Calculations on interstitial chlorine near the interface between amorphous Al2O3 and the underlying amorphous InGa3Zn2O8 (1.3 Å inside amorphous InGa3Zn2O8 from interface 2, 1×Ga + 1×In + 1×Zn bonding in charge state +1, 1×Ga + 1×Zn in charge state -1) with TASK (remark: one site in one model; one charge is only metastable; the glass itself may hold the carrier; includes a wider rearrangement of the stack; the defect moves or rebonds away from this site; the same calculation in HSE06 missed its lab check) yield a 0/-1 CTL referenced to the VBM of amorphous InGa3Zn2O8 of -0.01 eV.